bcc Mo Σ17 (1 -5 5)/(-7 -1 1) asymmetric grain boundary (61.9°) with interstitial O, site ranked 32 of 60 from the most stable by a learned potential, 0.71 solute atoms per nm² by r2SCAN + Landauer transport (remark: this method missed its lab check on pure metals' clean boundaries) → specific resistance added to the clean boundary's 0.064 fΩ m², specific resistance 1.02 fΩ m², mean electron reflection probability (incident from the (1 -5 5) grain) 53.7 %, mean electron reflection probability (incident from the (-7 -1 1) grain) 56.2 %, Landauer conductance per area 0.5413 ×10¹⁵ S/m²
CsCl-type RuAl Σ3 (111)[1-10] symmetric tilt boundary with Mn replacing Al, 6.49 solute atoms per nm² by PBEsol + Landauer transport (remark: the same calculation in r2SCAN missed its lab check on pure metals' clean boundaries; the solute hardly binds there; the solute's site lies off the boundary plane; what a magnetic solute adds depends strongly on the functional; may not be converged) → specific resistance added to the clean boundary's 0.31 fΩ m², specific resistance 1.81 fΩ m², mean electron reflection probability 71.5 %, Landauer conductance per area 0.3946 ×10¹⁵ S/m²